First-principles data

PrPd4Sb2 (space group P42/mnm), (100) surface | r2SCAN meta-GGA | specific surface energy: 1.12 J m-2
manganese indium chromium selenide Mn2InCr3Se8 (space group R-3m, #166) | HSE06 hybrid DFT | calculated minimum direct band gap: 1.51 eV | mass density: 5.28 g/cm³ | energy relative to competing phases: 25 meV atom⁻¹
ordered MgSiAs1.5P0.5 (space group C2, #5) | r2SCAN meta-GGA | r2SCAN Boltzmann-transport lattice thermal conductivity κl along the best-conducting direction at 300 K: 18.41 W/(m K)
CdAg2GeTe4 (space group I-4, #82), (110)-oriented surface | r²SCAN+rVV10 | specific surface energy: 0.50 J m-2